amorphous SiO₂ with 4.1 OH/nm², reaction [C6H4N3]* + MoO2Cl2 → Cl* + [C6H4N3]MoO2Cl at a full inhibitor layer of benzotriazole (bound by benzotriazole + OH* → C6H4N3* + H2O; 2.1 per nm²), less one molecule per cell,, lateral cell area 1.45 nm², under 10 Pa of gas by transition-state theory on optB88-vdW//r2SCAN+rVV10 (remark: not checked against measurements; an unconfirmed saddle; one patch of a glass that a learned potential made; the reference layer relaxed to a lower form; the separated products may be too high; the slab has a lower form; with estimated vibrations) => base-10 logarithm of the per-site net rate in s⁻¹ at 250 °C, assuming no competing reactions -6.8, base-10 logarithm of the per-site net rate in s⁻¹ at 400 °C, assuming no competing reactions -5.4, base-10 logarithm of the per-site net rate in s⁻¹ at 550 °C, assuming no competing reactions -4.4